DFT results

Zn2SiO4 in Pbca; G0W0 from r²SCAN, before the exciton; calculated G0W0 band gap without excitonic effects: 5.65 eV
HfLu2O4Se in R-3m, No. 166; DD-r²SCANH with spin-orbit coupling; DD-r2SCANH minimum direct gap minus fundamental gap: 0.00 eV
BaCo2As2O8 in R-3, No. 148, neutral missing oxygen atom (V_O); r2SCAN; M_tot(with vacancy) − M_tot(pristine): 0.00 Bohr magnetons
intermetallic La3IrIn4 in I4/mcm, No. 140; r2SCAN; total magnetic moment per atom: 0.00 μB/atom